Formula, Space group, System, Functional, Remark, Result
hexagonal WSn2Se6, P-6m2, -, r2SCAN, -, average DOS within approximately ±0.2 eV of the Fermi level 0.172 states/eV per atom
trigonal Sc2H2FBr3, P3m1, -, GW (G0W0@r2SCAN), -, theoretical minimum direct band gap 5.039 eV
orthorhombic Ru3In2B2, Cmmm, -, TM, -, V/N 13 A^3/atom
cubic Mg6MnO8, Fm-3m, -, HSE06, -, theoretical energy band gap 4.2 eV
rhombohedral Hf3VS8, R-3m, -, rev-vdW-DF2+SOC, -, maximum absolute local orbital moment 0.026 Bohr magnetons
trigonal V2MoO6, P-31m, biaxially strained by +2.4% in the (0001) plane, TM, -, total magnetic moment per atom 0.4 μB per atom
trigonal Co2Pt7, P-31m, -, HSE06, -, theoretical energy band gap 0.0 eV
tetragonal Ba5As2OSe, P4/mmm, lattice fixed to that of Ba5Sb2OSe, RS-DDH, -, theoretical energy band gap 1.3 eV
orthorhombic BeSiN2, Pca2_1, -, PBEsol, -, theoretical energy band gap 4.4 eV
tetragonal Rh4Zn3Bi, I4/mmm, -, r2SCAN, -, V/N 15 A^3/atom
monoclinic CsBiF4, C2, -, PET-MAD-S 1.6 (machine-learned potential), -, formation energy per atom -2.8 eV/atom
PbSnZnSe3, I4mm, -, BLYP, "doubtful: the average over energy may be far from the value at the Fermi level itself, and can even change the other way", average DOS within approximately ±0.2 eV of the Fermi level 0.136 states/eV per atom